Computed values

formula & symmetry & system & method & remark & result \\
\hline
Rh₄Ge₃Si & Pm, No. 6 & lead dopant on a germanium site (site 3 of 3), 1/12 substitution & DFT (PBEsol) & - & DOS near EF (about ±0.4 eV) 0.435 states/eV per atom \\
CuAg₃Zn₂Si₂Te₈ & C2, No. 5 & - & SevenNet-l3i5 (machine-learned potential) & - & shear modulus (VRH average) 14.19 GPa; Young's modulus (Voigt–Reuss–Hill average) 37.99 GPa; maximum zone-centre phonon frequency ω_max of the modelled cell 318.7 cm-1; mixing enthalpy with respect to I-42m Cu₂ZnSiTe₄ and I-42m Ag₂ZnSiTe₄ 4.952 meV atom⁻¹; Hill-averaged Poisson ratio 0.338; isotropic aggregate VP 3.235 km s⁻¹ \\
EuIn₄ & - & (110) slab, about 9 Å thick, with magnesium in place of the outermost indium & r²SCAN+SOC & - & work function Φ 3.27 eV \\
Ta4AlGe & I422 & neutral Ta-on-Ge antisite, 24-atom cell, from the pure elements & DFT (r2SCAN) & - & defect formation enthalpy ΔHf 3.59 eV \\
Pt3TeS4Se & - & sheet & MS0 & - & calculated largest energy gap near the Fermi level 1.795 eV; calculated energy separation between the highest filled and lowest empty states 1.795 eV \\
Pb₅SSe₄(100) surface & I4/m, No. 87 & 9.6 Å thick layer & hybrid DFT (HSE06) & - & electron affinity 3.38 eV \\
Ca₂MgAg₄Al₃ & P-4m2, No. 115 & gallium dopant on a magnesium site, 1/4 substitution & AM05 & doubtful: it includes the strain energy of another functional's geometry & energy of substitution -0.10 eV \\
SrLa2CuAg5 & Amm2 & - & DFT (r2SCAN) & - & mean bond length at the Ag site for 3-fold coordination 2.732 Å \\
C3A(101) surface & I4/mmm, No. 139 & 3.6 Å thick layer & DFT (PBEsol) & - & electron affinity 2.31 eV \\
YAu & - & (100) slab, about 11 Å thick, with palladium in place of the outermost gold & DFT (r2SCAN) & - & DOS near EF (about ±0.2 eV) 0.633 states/eV per atom \\
MgNiZn₁₁ & P-1, No. 2 & neutral zinc-site vacancy (next to 2 Mg, 1 Ni and 9 Zn), supercell size: 26 atoms, reference: pure elements & AM05 & doubtful: it includes the strain energy of another functional's geometry & defect formation enthalpy ΔHf 1.19 eV \\
ScAgZrSe4 & Imma & Te substituting for Se (next to 1 Ag, 2 Sc and 1 Zr), 1 in 32 & PET-OMAD-S (machine-learned potential) & - & energy of substitution 0.82 eV \\
Hf₃TiNbN₅ & R3m, No. 160 & - & DFT (r2SCAN) & - & length of lattice vector a 3.148 Å; c-axis length 38.52 Å \\
LiMgBN₂ & I-4m2, No. 119 & neutral magnesium-site vacancy, 45-atom supercell & HSEsol & - & calculated largest energy gap near the Fermi level 3.129 eV; calculated energy separation between the highest filled and lowest empty states 0.000 eV; net magnetic moment of the simulation cell (spin only) 2 Bohr magnetons; maximum local spin moment 0.169 Bohr magnetons \\
Mg₃Y₃CuZnGa & P3, No. 143 & neutral magnesium-site vacancy, 27-atom supercell & DFT (r2SCAN) & - & average outward displacement of the defect's nearest neighbors 0.001 Å; displacement d_max of the most displaced host atom 0.097 Å \\
Ba3Zn2Sn2Pb2 & Cm & - & DFT (PBEsol) & - & theoretical density 6.800 g/cm^3; mean NN distance 2.945 Å; length of lattice vector a 12.90 Å; lattice parameter b 4.758 Å; c-axis length 9.596 Å; β (conventional cell) 97.81 deg \\